r2SCAN+U run on NaMn2CrF8 (space group Cmmm) finished: effective valence band density of states (300 K) = 2.6e+20 cm⁻³, spacing between the uppermost valence band and the next one of like spin = 0.26 eV
r²SCAN run on Li3In3RhO8 (space group R-3m) finished: effective valence band density of states (300 K) = 6.9e+20 cm⁻³, spacing between the uppermost valence band and the next one of like spin = 0.00 eV, E_VBM − E_VBM(opposite spin) = 0.23 eV